single interstitial Na atom in a-Ta4N5, geometry-optimized from the largest cavities, site average
functional: r2SCAN
remark: a learned potential made the glass
Bader effective charge of Na at its stable site, positive for electron loss: 0.82 e
Bader volume of Na at rest: 7.2 Å³
on-site magnetic moment of sodium in its relaxed configuration: 0.0 Bohr magnetons
minimum interatomic distance to Na at its resting site: 2.29 Å

In-Ga-Zn oxide (amorphous, 5:1:3 metal atomic ratio), Zn atom (bonded to 4 O; 2.80 Å from the defect) at interstitial H (charge -1; as H on metal; nearest metals In at 1.8 Å, Ga at 2.0 Å, Ga at 2.6 Å, Zn at 2.8 Å and In at 3.4 Å)
functional: LAK on r2SCAN geometries
remark: such values missed their lab check; a learned potential made the glass; usually not the lowest form at this charge
⁶⁷Zn quadrupole coupling C_Q (eQV_zz/h): 33.6 MHz

InGaZnO4 (amorphous), Zn atom (neighbours O at 1.93, 1.98, 2.07 and 2.14 Å; nearest metal Ga at 3.06 Å; 2.06 Å from the defect) at an O vacancy (charge +2; the missing O was bonded to 1 Ga and 3 Zn; nearest metals Zn at 2.1 Å, Zn at 2.1 Å, Ga at 2.1 Å, Zn at 2.3 Å and Ga at 3.1 Å)
functional: LAK ΔSCF on r2SCAN geometries
remark: not checked against measurements; a learned potential made the glass; without the cell's charged background, about 0.2 eV higher per unit of positive charge
XPS chemical shift ΔEb of the Zn 2p level relative to its mean in the defect-free film: 0.93 eV

dissociative electron capture by gaseous TiF(NH2) to form the TiF⁻ anion and neutral NH2
functional: CCSD(T)//ωB97X-D3(BJ)
remark: not checked against measurements
thermodynamic threshold (T = 0 K): 3.11 eV

an extra Ca atom in amorphous SiO2, charge 0, mean over cells' lowest sites
functional: r2SCAN
remark: this method missed its lab check; a learned potential made the glass
nearest-neighbor distance of Ca: 2.05 Å

hydroxylated m-HfO2(-111) with terminal and bridging OH coverages of 2.3 and 2.3 nm⁻², surface Hf atom (bonded to 6 O, and to O of the adsorbate; 1.8 Å below the adsorbate-free surface's top heavy atom; one of 2 alike) beside reacted BuPO3H2 (split into C4H10O3P (on Hf) and H (on O)), surface concentration Γ = 0.76 nm⁻²
functional: HSE06 ΔSCF on r2SCAN+rVV10 geometries
remark: its lab check passed, but had no case like this; its calibration, in a metal, may not carry over; other products may be lower; less sure for a transition metal in a compound
Hf 4f7/2 BE (vs. E_vac of the adsorbate-free surface, one-point calibration to experiment): 21.44 eV

4H-SiC, Er at the Si position (Er(Si)), site 2a, first coordination shell 4 × C, average site–C distance 1.88 Å
functional: r2SCAN with HSE06 band edges
remark: such peaks were too low in GaN; this method missed its lab check on levels
luminescence peak if a centre of charge 0 captures an electron radiatively: 1.86 eV

diamond cubic Si [Fd-3m], C on Si's site next to a vacancy of Si, charge +1, spin 1/2, about C3v symmetry, nucleus: Si with 4 Si at 2.35 to 2.36 Å, 5.55 Å from the atom with the most spin, mean of 3 alike
functional: PBEsol on HSE06 geometries
remark: sensitive to the k-mesh; the isotropic part lacks core polarization
A_iso(²⁹Si): -6.41 MHz
²⁹Si dipolar hyperfine coupling T (A∥ = a_iso + 2T): -1.64 MHz

amorphous In-Ga-Zn oxide (In:Ga:Zn = 3:1:2), O atom (bonded to 3 In and 1 Zn at 2.00 to 2.33 Å), defect-free, quenched sample 3
functional: HSE06 on r2SCAN geometries
remark: such values missed their lab check; a learned potential made the glass
¹⁷O C_Q: -2.25 MHz

tetragonal TiPbO3 [P4mm, #99], Hf at the Pb position (Hf(Pb))
functional: r2SCAN
nearest-neighbour Hf–O distance, charge state +2: 2.15 Å
distance of the Hf atom from the lattice site, charge +2: 0.29 Å
nearest-neighbour Hf–O distance, charge state +1: 2.16 Å
distance of the Hf atom from the lattice site, charge +1: 0.28 Å

oxygen vacancy with incorporated hydrogen near the interface of amorphous SiO2 on amorphous InGaZnO4, model 2, 0.5 Å from interface 1 on the amorphous InGaZnO4 side
functional: HSE06
remark: one site in one model; includes a wider rearrangement of the stack; a lower structure may be missing; the passivant doesn't stay bonded at the defect; binding against interstitial H probably comes from the glass's unlike sites, not an attraction; not checked against measurements
binding energy of H relative to interstitial H at 5.0 Å into the amorphous SiO2, positive for bound, EF at the a-InGaZnO4 midgap: 0.69 eV

oxidative addition PtCl2(CO)2(g) + SiH2Cl2(g) → PtH(SiHCl2)Cl2(CO)2(g)
functional: r2SCAN-D4//ωB97X-D3(BJ)
remark: the same calculation in ωB97M-V missed its lab check on activation energies
298 K activation enthalpy for the singlet channel measured from the separated-reactant asymptote: 103.2 kJ mol⁻¹

second transition state in the aqueous cleavage of the Ge-O bond of Ge(OH)3-OGe(OH)3 (a cluster model of GeO2) by acetic acid, 3 further explicit waters, etchant at 1 mol/L, associative path; at this point: H transfer
functional: ωB97M-V/SMD//B3LYP-D4
Wiberg bond index of the Ge–O bond to the leaving group: 0.49
IAO partial charge of the central Ge: 1.73 e
intrinsic atomic orbital (IAO) charge of the departing oxygen: -0.86 e

gas-phase reaction Fe(OAc)2 → Fe(OAc) + OAc
functional: PBE0-D3(BJ)
remark: not checked against measurements; the functionals disagree widely; a ground state's spin is unsure
enthalpy of bond dissociation at 298 K: 454.8 kJ mol⁻¹
entropy change of the reaction at 298 K and 1 bar: 179 J/(mol K)

transition state 3 in the aqueous-phase Si–O scission of the SiO2 model cluster Si(OSiH3)(OH)2-OSiH3 by HF, 3 further explicit waters, etchant at 1 mol/L, associative path; at this point: Si-O breaks
functional: ωB97M-V/SMD//B3LYP-D4
Wiberg bond index of the Si–O bond to the leaving group: 0.20
IAO partial charge of the central Si: 1.95 e
intrinsic atomic orbital (IAO) charge of the departing oxygen: -0.86 e

180° ferroelectric domain wall lying in the (10-10) plane of wurtzite Zn0.833Cd0.167O, zigzag inversion domain boundary (IDB*), single random configuration of 216 sites
functional: r2SCAN on r2SCAN+rVV10 geometries
remark: not checked against measurements
DW energy: 149 mJ/m²
average activation energy per unit wall area for moving a flat domain wall by one step: 232 mJ/m²

dissociative (e,2e) reaction of gas-phase InCl2(NiPr2) leading to neutral InCl(NiPr2) and the Cl⁺ ion
functional: B2GP-PLYP-D3(BJ)//ωB97X-D3(BJ)
remark: not checked against measurements
thermodynamic threshold (T = 0 K): 16.62 eV

gas-phase ion-pair formation e⁻ + WCl5(NHMe2) → WCl4(NHMe2)⁺ + Cl⁻ + e⁻
functional: PBE0-D3(BJ)//ωB97X-D3(BJ)
remark: not checked against measurements
thermodynamic threshold (T = 0 K): 6.60 eV

clean TiN (100) facet, HfCl4 adsorbed on a full inhibitor layer of butylphosphonic acid (bound by BuPO3H2 → PC4H10O3* + ½ H2; 5.6 per nm²), less one molecule per cell,, supercell area 1.78 nm², p_gas = 10 Pa
functional: transition-state theory on optB88-vdW//r2SCAN+rVV10
remark: not checked against measurements; with estimated vibrations
lg θeq for molecular adsorption at 250 °C, with no reactions considered: -7.5

bare TiSi2 (001) substrate (C54 phase), F atom (bonded to Ti of the surface) of adsorbed atomic F, surface concentration Γ = 0.64 nm⁻²
functional: r2SCAN+rVV10
remark: the thin slab distorts; the surface is metastable, as it has a lower form
bond length between adsorbate F and surface Ti: 1.80 Å
height relative to the topmost heavy atom of the surface before adsorption: 1.9 Å

AlMe3 adsorbed on fluorinated rutile SnO2(110), with 4.7 terminal F and 4.7 bridging F per nm², coverage 0.78 per nm², reacted: its Al on 2 F, rearranged, and in the adsorbate 1 Al-C bond opened and 1 C-C bond formed
functional: r2SCAN+rVV10
remark: electrons probably enter the slab's conduction band, so it's sensitive to the cell and method
shortest Al-F bond length between adsorbate and surface: 1.71 Å

gaseous AlMe2(nPr), name: dimethyl(propyl)aluminium
functional: CCSD(T)//ωB97X-D3(BJ)
ionization energy without geometry relaxation: 9.31 eV
adiabatic ionization energy: 8.37 eV

elementary step Mo(CH3)Cl3* + H* → MoCl3* + CH4* on Mo(110)
functional: harmonic transition-state theory on optB88-vdW//rev-vdW-DF2
remark: the same calculation in rev-vdW-DF2 missed its lab check on barriers; a bond is so stretched that an adsorbate may be little more than its pieces; probably too high; only an estimate, as no saddle converged; further bonds break past the saddle
log10 of the forward rate constant in site⁻¹ s⁻¹ at 200 °C and unit coverages: 1.1
log10 of the forward rate constant in site⁻¹ s⁻¹ at 300 °C and unit coverages: 3.4
log10 of the forward rate constant in site⁻¹ s⁻¹ at 400 °C and unit coverages: 5.0

rhombohedral MoS2, Fe interstitial (Fe(i))
functional: r2SCAN+rVV10 with HSE06 band edges
remark: a lower state may be missing; a charge may not be stable; such peaks were too low in GaN
peak emission energy Eem for hole capture at charge 0 (if radiative): 0.64 eV